First-principles data

Compound, Symmetry, Case, Method, Result
MnFe4, C2/m, +1.2% isotropic strain within the (001) plane, r2SCAN, DOS near E_F (about ±0.2 eV) 0.914 states/eV per atom; spin polarization ratio near the Fermi energy -21.22 %; highest spin moment of any atom 3.093 μB
NdNb2Al4, I4/mmm, -, HSE06, calculated E_g 0.00 eV
Nb4CdGaC2, P-6m2, -, PBEsol, V/N 14.8 Å3/atom
CrRePt6, P4/mmm, -, LDA, V/N 14.5 Å3/atom